compound  symmetry  system  functional  result
GeSi7C7Sn  Cm  neutral Si-on-C antisite (site 2 of 7), 48-atom cell, from the pure elements  PET-OMat-S (machine-learned potential)  ΔEf 2.8 eV
Zn3CdS3Se  #8  (010) facet, 9.8 Å film  r2SCAN meta-GGA  calculated minimum direct band gap 2.656 eV
Sn3Se2S4  -  ultrathin sheet  GGA-PBEsol  calculated band gap 1.2 eV
Nb-Al compound Nb5Al  #65  -  rev-vdW-DF2  mean density of states in a window of roughly ±0.2 eV centred on EF 0.905 states/eV per atom